Formula; Space group; Case; Theory; Remark; Result
HfO2/SiO2/Si(110); -; "O vacancy (charge +2; 4.8 Å into the amorphous HfO2 from the SiO2/HfO2 interface nearest the channel's upper face; nearest its centre are O at 1.7 Å, Hf at 1.9 Å and O at 2.3 Å) in a stack"; PBEsol on HSE06 geometries; "atoms' shifts narrowly missed their lab check; one small model of the interface; includes a wider rearrangement of the stack"; "initial-state O 1s binding-energy shift caused by the defect (one atom 1.7 Å from the defect's centre) 0.08 eV; initial-state Hf 4f binding-energy shift caused by the defect (one atom 1.9 Å from the defect's centre) 0.52 eV; initial-state O 1s binding-energy shift caused by the defect (one atom 2.3 Å from the defect's centre, the lower in value of 2 sorts there) 0.41 eV; initial-state O 1s binding-energy shift caused by the defect (one atom 2.3 Å from the defect's centre, the higher in value of 2 sorts there) 0.59 eV; initial-state Hf 4f binding-energy shift caused by the defect (one atom 2.3 Å from the defect's centre) 0.33 eV; initial-state O 1s binding-energy shift caused by the defect (one atom 2.5 Å from the defect's centre) 0.49 eV"
amorphous InZnO_x (In/Zn = 2/1); -; "O atom (bonded to 3 In and 1 Zn; 2.51 Å from the defect) at interstitial H (charge -1; as H on metal; nearest metals Zn at 1.7 Å, In at 2.1 Å, In at 2.2 Å, In at 3.0 Å and In at 3.0 Å)"; DFT (r2SCAN); "such values missed their lab check; a learned potential made the glass; usually not the lowest form at this charge"; "quadrupole coupling C_Q of ¹⁷O -1.81 MHz; field-gradient asymmetry η 0.65"
a-In–Ga–Zn–O with cation ratio In:Ga:Zn = 2:1:2; -; In atom (bonded to 6 O at 2.10 to 2.33 Å), quenched structure 6, no defects; r2SCAN with semicore states; "such values missed their lab check, which had only other elements; a learned potential made the glass"; quadrupole coupling C_Q of ¹¹⁵In 232 MHz
GaSb; F-43m; struck Sb lattice atom, 13.1 eV transferred to an atom coordinated to 4 Ga, single event, 144 atoms per cell, 0 K, initial momentum along [0.75 0.4 1], 54° off the direction to a bonded atom, Sb lying 4.1 Å downrange at a lateral offset of 1.4 Å; RPBE on r2SCAN geometries; not checked against measurements; energy stored in the relaxed damage 1.26 eV
the reaction cyclo[CHCHCHCHCHCHCHCH]* → cyclo[CCHCHCHCHCHCHCH]* + H* on Al/Cu-terminated η2-CuAl(001) (axes b < c < a); -; -; harmonic transition-state theory on RPBE//rev-vdW-DF2; a much lower path may exist; "log10 of the forward rate constant in s⁻¹ (200 °C) -4.2; log10 of the forward rate constant in s⁻¹ (300 °C) -1.1; log10 of the forward rate constant in s⁻¹ (400 °C) 1.1; log10 of the backward rate constant in s⁻¹ (300 °C, per site at unit coverages) 3.4; log10 of the reaction probability per collision from the gas (300 °C) -9.4"
B3 AlSb; -; Gd replacing Al (Gd_Al), at the chemical-potential limit giving the lowest formation energy, Δμ(Gd) = -2.35 eV, Δμ(Al) = 0 eV (elemental references); r2SCAN+rVV10 with HSE06 band edges; "the defect may not keep this charge in a larger cell; the guest's 4f shell is frozen; not checked against measurements"; formation energy with Fermi level at valence band top (charge -2) 6.14 eV
zinc-blende ZnSe; F-43m; pair made of a Se vacancy defect and Li replacing Zn (Vac_Se–Li_Zn), charge state +1; DFT (r2SCAN); -; "Bader charge of Se (mean over 3 atoms 3.0 Å from the defect's centre) -0.93 e; Bader charge of Zn (mean over 3 atoms 3.7 Å from the defect's centre) 0.76 e; Bader charge of Zn (mean over 6 atoms 4.2 Å from the defect's centre) 0.80 e; Bader charge of Se (mean over 2 atoms 4.2 Å from the defect's centre) -0.79 e; Bader charge of Zn (mean over 3 atoms 4.9 Å from the defect's centre) 0.80 e; Bader charge of Se (mean over 3 atoms 5.2 Å from the defect's centre) -0.79 e"
α-cristobalite SiO2(101) surface with 4.9 single silanol groups/nm²; -; "reaction Ga-O-H* + InMe3 → Ga-O-InMe2* + CH4 (next cycle's ligand exchange; following O-H* + GaMe3 → O-GaMe2* + CH4 and then O-GaMe2* + H2O → O-GaMe(OH)* + CH4 and then O-GaMe(OH)* + H2O → O-Ga(OH)2* + CH4; the grafted Ga is bonded to one O and one OH of the surface), cell area 1.63 nm²"; HSE06-D3(BJ)//r2SCAN+rVV10; "r2SCAN+rVV10 missed its lab check on barriers; the reference surface relaxed to a lower form; the starting fragment isn't quite the equation's"; "activation barrier (from the adsorbed state) 0.47 eV; transition-state energy (relative to the separated reactants) -0.57 eV; reverse barrier (from the adsorbed products) 1.22 eV"
clean AlN(10-10) surface; -; "C atom (bonded to 3 H and Si; one of 6 alike) of intact adsorbed SiMe3(NHSiMe3), surface coverage 0.59 nm⁻²"; r2SCAN on r2SCAN+rVV10 geometries; at best metastable, as a reacted form is lower; "Bader charge of C (ground state) -0.74 e; Bader charge of C (with the core hole, counting its charge) -1.41 e; adsorbate's gain of Bader electrons with the core hole (which overstates the charge transfer) 0.13; range of the initial-state C 1s shifts over the like atoms (highest less lowest) 0.66 eV"
transition state of the gas-phase protolysis WH2Cp2 + H2O2 → WH(OOH)Cp2 + H2; -; on the singlet potential energy surface; ωB97X-D3(BJ); -; "H-H distance (forming bond) 0.89 Å; H-H Mayer bond order (forming bond) 0.65"
IrAl; Pm-3m; interstitial Ar (Ar_i) diffusion, at the highest-energy saddle point for 3D diffusion, Ar coordinated by 4 Al and 2 Ir; DFT (r2SCAN); the real crystal is probably full of vacancies, unlike this ideal one; "vibrational energy ħω of Ar in the fixed host (lower of two modes across the path) 41 meV; vibrational energy ħω of Ar in the fixed host (higher of two modes across the path) 58 meV"
ordered Mg0.5Zn0.5Se; P-4m2; Rh replacing Zn (Rh_Zn), ordered alloy; DD-RSH-CAM; -; "zero phonon line (hole capture at charge -1) 2.64 eV; relaxation energy (hole capture at charge -1) 0.46 eV; mean phonon energy (hole capture at charge -1) 23 meV; lower bound on the Huang Rhys factor (hole capture at charge -1) 20.3; classical barrier to nonradiative capture (hole capture at charge -1) 2.56 eV; emission peak if radiative (hole capture at charge -1) 2.18 eV"
freestanding (101)-oriented tetragonal HfO2 (P42/nmc) thin film with a thickness of 5 cation layers; -; 5 adsorbed H2O per face per 45 Å² surface unit cell, indices based on a 3.6 × 3.6 × 5.2 Å unit cell; r2SCAN+rVV10; "not checked against measurements; it may have no barrier to the lower form; only metastable"; energy above the lowest structure found for this film 36 meV per cation
pristine iridium (111) substrate; -; "C atom (in C10H9Co2O4; bonded to O and Co, and to Ir of the surface; one of 2 alike) of reacted dicobalt hexacarbonyl tert-butylacetylene (split into C10H9Co2O4 (on Ir), 2 × CO (on Ir) and H (on Ir)), surface coverage 0.63 nm⁻²"; r2SCAN+rVV10; other products may be lower; "bond length C-O 1.17 Å; bond length C-Co 1.91 Å; bond length C-Ir (to the surface) 1.99 Å; height above the adsorbate-free surface's top heavy atom 2.2 Å"
ordered Hf0.5Zr0.5O2; Pc; pair made of N replacing O and C replacing O (N_O–C_O), polar orthorhombic phase, Hf and Zr in alternate (001) planes, charge +3, at a 4-fold site of O and a 3-fold site of O, C1 symmetry, local vibrational mode: the 3rd highest of 3; DFT (r2SCAN); "its lab check passed, but had no case like this; the structure may be metastable in r2SCAN; may lie within the host's longitudinal optical band"; "harmonic wavenumber 821 cm-1; harmonic wavenumber (¹⁵N in place of ¹⁴N at the defect's N) 811 cm-1; harmonic wavenumber (¹³C in place of ¹²C at the defect's C) 819 cm-1; harmonic wavenumber (¹⁸O in place of ¹⁶O at an O 1.37 Å from the defect's C) 802 cm-1"
Ti; P6_3/mmc; interstitial He (He_i) diffusion; PBEsol on rescaled r2SCAN geometries; not checked against measurements; "migration barrier for diffusion within the (001) plane (without zero-point energy) 0.34 eV; migration barrier for diffusion within the (001) plane (with zero-point energy from r2SCAN) 0.28 eV"